Crystal & Space group & System & Theory & Remark & Result \\
\hline
wurtzite aluminum nitride & P6$_{3}$mc, No. 186 & Li$_\text{Al}$, charge 0, spin 1, about Cs symmetry, nucleus: Al with 4 N at 1.87 to 1.91 Å, 1.89 Å from the atom with the most spin, mean of 2 alike & DD-PBE0 on HSE06 geometries & - & ²⁷Al nuclear quadrupole coupling constant (NQCC) 5.22 MHz; site spin magnetisation (Voronoi-cell integration) -0.003 electrons \\
θ-aluminum oxide & - & F$_\text{O}$-F$_\text{O}$ complex, charge +1, spin 1/2, on the O site with 3 Al at a mean 1.83 Å and the O site with 3 Al at a mean 1.79 Å, about C1 symmetry, nucleus: Al with 2 O at 1.76 to 1.77 Å and 2 F at 1.85 to 1.90 Å, with the most spin & HSE06 hybrid DFT & this charge is never the stable one & ²⁷Al nuclear quadrupole coupling constant (NQCC) 18.2 MHz; asymmetry parameter η 0.55; site spin magnetisation (Voronoi-cell integration) 0.328 electrons; PAW-sphere s spin population of the atom 0.081 electrons; p-orbital spin population in the atom's PAW sphere 0.069 electrons; d contribution to the site's PAW-sphere spin magnetisation 0.016 electrons \\